Simulation summary

orthorhombic sulfurous anhydride (SO₂) (Aea2) was studied in DFT-HSE06, where its computed band gap equals 4.09 eV.
Within r2SCAN+rVV10, monoclinic PbZrBr₆ (C2/m) is found to have a hole mass (along [101]) of 0.32 m_e, a hole mass (at 2° from [10−1]) of 0.99 m_e and a hole mass (along b) of 6.0 m_e.
Within r2SCAN+rVV10, rhombohedral ordered Sr₀.₅Ca₀.₅Te₀.₅Se₀.₅ (R3m) is found to have a mean Bader basin volume (Sr) of 19.7 Å³, a mean Bader basin volume (Ca) of 14.6 Å³, a mean Bader basin volume (Te) of 48.7 Å³ and a mean Bader basin volume (Se) of 41.5 Å³.
monoclinic HfV₃O₉ (Cc) was studied in r2SCAN+U, where its elastic constant (C44) equals 17.3 GPa, its elastic constant (C55) equals 35.7 GPa, its elastic constant (C66) equals 35.9 GPa, its elastic constant (C15) equals -6.8 GPa, its elastic constant (C25) equals 5.4 GPa and its elastic constant (C35) equals 10.5 GPa.
Within DFT-r2SCAN, tetragonal Sr₂Sc₂Si₂O (I4/mmm) is found to have a nearest neighbours (Sc–O) of 2.19 Å, a nearest neighbours (Sr–O) of 2.77 Å and a nearest neighbours (Sc–Si) of 2.90 Å.
Within DFT-r2SCAN, triclinic Sr₃Ru₂O₉ (P1̄) is found to have a shear modulus of 26.1 GPa, a Young's modulus of 66.4 GPa, a Poisson ratio of 0.27, a density of 5.19 g/cm³, a hydrostatic bulk modulus of 32.8 GPa and a universal anisotropy index of 3.0.
orthorhombic Sr₂Rh₃Sb₄ (Fmmm) was studied in DFT-r2SCAN, where its log moment slope with log volume equals 6.73 and its hydrostatic bulk modulus equals 46.1 GPa.
rhombohedral Ca₂Ni₂Zn₁₅ (R3̄m) was studied in DFT-r2SCAN, where its electrons per atom (filled shells, Ni 3d) equals 9.1, its band centre from the Fermi level (filled shells, Ni 3d) equals -1.49 eV, its electrons per atom (filled shells, Zn 3d) equals 10 and its band centre from the Fermi level (filled shells, Zn 3d) equals -7.76 eV.